Calculated properties

crystal & symmetry & theory & result \\
\hline
tetragonal Ag3CuCl4 & I-42m, tetragonal & r²SCAN+rVV10 & hole mass (in the ab plane) 5.4 m_e; hole mass (along c) 13 m_e \\
monoclinic C5H6Cl3GeN & P2_1/c, monoclinic & r²SCAN+rVV10 & electrons per atom (filled shells, N 2p) 3.4; band centre from the valence band top (filled shells, N 2p) -7.51 eV; electrons per atom (filled shells, H 1s) 0.6; band centre from the valence band top (filled shells, H 1s) -6.75 eV; electrons per atom (filled shells, Ge 4s) 1.8; band centre from the valence band top (filled shells, Ge 4s) -5.46 eV \\
tetragonal PdCu3Zn4 & I4/mmm, tetragonal & DFT (r2SCAN) & unscreened plasma energy of free electrons 7.78 eV; least unscreened plasma energy over polarisations 6.56 eV; lowest plasmon 12.53 eV; plasmonic quality −ε1/ε2 at 633 nm 4.8; sunlight absorbed by an opaque piece 18 %; daylight through a 10 nm film 56 % \\
cubic K2AgGaF6 & Fm-3m, cubic & DFT (r2SCAN) & nearest neighbours (Ga–F) 1.89 Å; nearest neighbours (Ag–F) 2.36 Å; nearest neighbours (K–F) 3.02 Å \\
monoclinic BaAg(SeO3)2 & C2/c, monoclinic & hybrid DFT (HSE06) & computed band gap 2.23 eV \\
orthorhombic Na2MnGaF8 & Cmmm, orthorhombic & hybrid DFT (HSE06) & computed least direct gap 4.11 eV \\
tetragonal VIr3Al2 & P4/mmm, tetragonal & DFT (r2SCAN) & mean Bader charge (V) 1.29 e; mean Bader charge (Ir) -1.95 e; mean Bader charge (Al) 2.28 e \\
TlAgHgS2 & C2/m & r²SCAN+rVV10 & volume 24.6 Å³ per atom \\
orthorhombic CaPdZn2Ge & Imm2, orthorhombic & DFT (r2SCAN) & elastic constant (C11) 115 GPa; elastic constant (C12) 42.8 GPa; elastic constant (C13) 71.0 GPa; elastic constant (C22) 105 GPa; elastic constant (C23) 79.2 GPa; elastic constant (C33) 115 GPa \\
Mg3Pt12Sn & P4/mmm & DFT (r2SCAN) & interband ε2 (3 eV) 13; interband ε2 (5 eV) 6.3 \\
orthorhombic Mg6Rh5Ir & Immm, orthorhombic & DFT (r2SCAN) & volume 14.8 Å³ per atom \\
Sc4AlC2Sb & P-6m2 & DFT (r2SCAN) & computed band gap 0.00 eV \\
triclinic C22H12MnO8 & P-1, triclinic & r²SCAN+rVV10 & elastic constant (C44) 36.3 GPa; elastic constant (C55) 23.3 GPa; elastic constant (C66) 22.1 GPa; elastic constant (C14) -7.6 GPa; elastic constant (C15) 13.3 GPa; elastic constant (C16) -3.6 GPa \\
monoclinic C12H12Br2CuN2 & C2/c, monoclinic & r²SCAN+rVV10 & energy above hull 189 meV/atom; cohesive energy 4.84 eV/atom; density 2.24 g/cm³ \\
monoclinic Sr2In2O5 & C2/m, monoclinic & DFT (r2SCAN) & quadrupole coupling size (In) 136 MHz; highest NQR line (In) 22.7 MHz \\
orthorhombic FeSbSe & Pmn2_1, orthorhombic & DFT (r2SCAN) & sizes of spin moments (with spin-orbit coupling, Fe) 1.46 μB \\